Calculated properties

Calculations on W2AgTe4 (space group P3m1) with rev-vdW-DF2 yield a theoretical band-gap energy of 0.00 eV.
With GW (G0W0 from PBEsol), we obtain for Li2RhGa (space group F-43m) (-1.2% biaxial strain in the (001) plane) a theoretical band-gap energy of 0.00 eV.
With r2SCAN meta-GGA, we obtain for monoclinic Ca2MoO5 (space group C2, monoclinic) (ε_biax = -0.75% in the (001) plane) a theoretical band-gap energy of 3.29 eV.
Calculations on monoclinic ZrHfSe2Te2 (space group P2/m, monoclinic) (-1.5% uniaxial strain parallel to [100]) with rev-vdW-DF2 yield a theoretical band-gap energy of 0.00 eV.
Calculations on HfZrTiS3Se3 (space group Cm) with PBE0 yield a theoretical band-gap energy of 1.47 eV.
With DFT (PBEsol), we obtain for rhombohedral HgGa4As4S (space group R3m, rhombohedral) (ε_biax = +1.2% in the (10-10) plane) (remark: doubtful: the gap is so narrow that the bands may be crossed or inverted) a theoretical band-gap energy of 0.04 eV.
With DFT (PBEsol), we obtain for CuZnO2 (space group P3m1) (-2% uniaxial strain along [1-100]) a theoretical band-gap energy of 0.00 eV.
With DFT (PBEsol), we obtain for cubic MgMnCoPt (space group F-43m, cubic) a theoretical band-gap energy of 0.00 eV.
With DFT (PBEsol), we obtain for hexagonal BaNiO3 (space group P63mc, hexagonal) a theoretical band-gap energy of 1.02 eV.
Calculations on tetragonal Cs3Ag2I (space group P4/mmm, tetragonal) with TASK yield a theoretical band-gap energy of 1.79 eV.
With HSE06 hybrid DFT, we obtain for monoclinic AlGaS2Te (space group Cc, monoclinic) a theoretical band-gap energy of 2.97 eV.
With HSE06 hybrid DFT, we obtain for monoclinic MgHg2S3 (space group Cc, monoclinic) (-1.2% uniaxial strain parallel to [010]) a theoretical band-gap energy of 1.66 eV.
Calculations on ScSiNO2 (space group Imma) with PBE0 yield a theoretical band-gap energy of 3.61 eV.
Calculations on rhombohedral RbBrF2 (space group R-3m, rhombohedral) with HSE06 hybrid DFT yield a theoretical band-gap energy of 4.63 eV.
Calculations on trigonal Co2AlPb2 (space group P-3m1, trigonal) with DFT (PBEsol) yield a theoretical band-gap energy of 0.00 eV.
With HSE06 hybrid DFT, we obtain for monoclinic SnPt2SeS2 (space group C2/m, monoclinic) (remark: doubtful) a theoretical band-gap energy of 0.46 eV.